Computed values

## Fm-3m Rh2P(110) on F-43m YNiSb(110)
r2SCAN+rVV10 with HSE06 band edges results
remark: this method failed a lab check: a barrier's change between two metals on one substrate
electron barrier: 0.14 eV
hole barrier: 0.26 eV

## tetragonal CuInS2 (101)/tetragonal CuGaSe2 (101) heterostructure, lattice match 2
r2SCAN+rVV10 with HSE06 band edges results
remark: not checked against measurements
valence offset (film less substrate): -0.23 eV
conduction offset (film less substrate): -0.40 eV

## single-layer GeS/Re (10-10) interface
r2SCAN+rVV10 with HSE06 band edges results
remark: the sheet didn't stay whole; this method failed a lab check: a barrier's change between two contacts, against spectra
electron barrier: 0.756 eV
hole barrier: 1.643 eV

## Si1−xGex (x = 0.90625)/MgS, strained to Hg0.25Mg0.75S (110)
HSE06 + spin-orbit coupling results
hole barrier from the first layer into the second: 3.276 eV
calculated first layer's gap: 0.539 eV
calculated second layer's gap: 4.404 eV

## cubic CdTe (110)/cubic ThNiSn (110) heterostructure
r2SCAN+rVV10 with HSE06 band edges results
valence offset (film less substrate): -0.87 eV
conduction offset (film less substrate): 0.19 eV

## cubic Co2FeAl (111)/hexagonal Mn5Ge3 (0001)
r2SCAN+rVV10 results
work of separation: 4.31 J/m²
shortest distance across: 2.33 Å
contact potential: 0.42 eV

## KBr (110)–Au (001) interface
r2SCAN+rVV10 results
spacing: 2.86 Å

## Pca21 HfO2(110) on Im-3m Fe(110)
r2SCAN+rVV10 results
remark: an idealized interface; this method failed its lab check
inverse interface capacitance with relaxed ions: -0.1 m²/F
added equivalent oxide thickness with relaxed ions: 0.0 Å

## trigonal HfS2 (0001)/hexagonal Sr3GaN3 (0001)
r2SCAN+rVV10 results
work of separation: 0.49 J/m²
shortest distance across: 3.09 Å
interface dipole: 1.54 eV

## antimony replacing silicon at the interface between Er3Si5(11-21) and Si(001), impurity sheet density 0.42×10¹⁴ cm⁻²
r²SCAN results
remark: a nearly equal site gives another shift; the reference site may not be converged; an idealized interface; this method failed its lab check
segregation energy (from the interior of Si): -1.25 eV
segregation energy (from the interior of Er3Si5): -0.70 eV

## tetragonal Ti5Te4 (100)/cubic Cr (110)
r2SCAN+rVV10 results
work of separation: 1.78 J/m²
shortest distance across: 2.43 Å
contact potential: -1.09 eV

## F-43m GaSb(111)A on P-3m1 Ag2BaS2(0001)
r2SCAN+rVV10 results
work of separation: 0.86 J/m²
shortest distance across: 2.38 Å
interface dipole: 0.23 eV

## P-3m1 CaI2(0001) on Fm-3m MgO(100)
r2SCAN+rVV10 results
work of separation: 0.23 J/m²
shortest distance across: 3.43 Å
interface dipole: 0.01 eV

## In in place of Si at the interface of TiSi(111) on Si(001), 1.12×10¹⁴ per cm²
HSE06 results
remark: a nearly equal site gives another shift; an idealized interface; the same calculation in r2SCAN failed its lab check
energy relative to the main interface site (in place of Si, in the interior of Si): 1.30 eV
energy relative to the main interface site (in place of Si, in the third atomic layer of Si): 0.64 eV
energy relative to the main interface site (in place of Si, in the second atomic layer of Si): 0.00 eV
energy relative to the main interface site (in place of Si, in the first atomic layer of Si): -0.01 eV
energy relative to the main interface site (in place of Si, in the interior of TiSi): 1.97 eV

## Li2O (111)–RuAl (110) interface
r2SCAN+rVV10 results
spacing: 2.49 Å

## crystalline MoN deposited on a-ZrO2, with 4.5 O/nm² at the interface
r²SCAN results
remark: a learned potential made the glass
work function of the parted electrode: 5.861 eV

## CaHfO3/LaScO3, strained to CaHfO3 (001)
a dielectric-dependent hybrid + spin-orbit coupling results
remark: this method failed a lab check: barrier for electrons
electron barrier from the first layer into the second: 0.013 eV

## NiAl(110) on KCl(110) (rock salt structure)
r2SCAN+rVV10 with HSE06 band edges results
electron barrier: 3.07 eV

## AlAs0.75P0.25/Al0.4375Ga0.5625As on GaAs(001)
HSE06 + spin-orbit coupling results
electron barrier from the first layer into the second: 0.391 eV
hole barrier from the first layer into the second: -0.416 eV
calculated first layer's gap: 1.941 eV
calculated second layer's gap: 1.916 eV

## Hf(0001) on Ta2C(01−11) (anti-CdI2 structure)
r2SCAN+rVV10 results
work of separation: 4.24 J/m²
work of adhesion (at most twice the metal's surface energy): 4.24 J/m²
contact angle: 17 degrees
spacing: 2.28 Å

## PtSi (111)–Mo (110) interface
r2SCAN+rVV10 results
remark: this method failed its lab check
work of separation: 4.05 J/m²
work of adhesion (at most twice the metal's surface energy): 4.05 J/m²
contact angle: 78 degrees

## R3m InSe(0001) on F-43m CdS(111)A
r2SCAN+rVV10 results
work of separation: 0.37 J/m²
shortest distance across: 3.03 Å
interface dipole: -0.39 eV

## tetragonal WSi2 (101)/hexagonal YCu5 (11-21)
r2SCAN+rVV10 results
work of separation: 3.21 J/m²
shortest distance across: 2.27 Å
contact potential: 1.12 eV

## ScGa2/3C-SiC (110) metal-semiconductor junction
r²SCAN results
interface energy: 1.77 J/m²